Compound	Case	Functional	Remark	¹⁷O NMR quadrupolar coupling parameter C_Q [MHz]
a-InGaZnO4	O atom (bonded to 2 In, 1 Ga and 1 Zn at 1.84 to 2.27 Å), pristine, quenched model 4	HSE06 on r2SCAN geometries	such values missed their lab check; a learned potential made the glass	-2.92